Formula  System  Method  Remark  ¹⁷O NMR quadrupolar coupling parameter C_Q [MHz]
amorphous InGaZnO4 (cooled at 3 K/ps)  O atom (bonded to 1 In and 3 Zn; 3.50 Å from the defect) at an O vacancy (charge 0; the missing O was bonded to 1 In, 1 Ga and 2 Zn; nearest metals Ga at 1.7 Å, Zn at 1.7 Å, In at 2.6 Å, Zn at 2.8 Å and Ga at 3.7 Å)  LAK on r2SCAN geometries  such values missed their lab check; a learned potential made the glass  2.33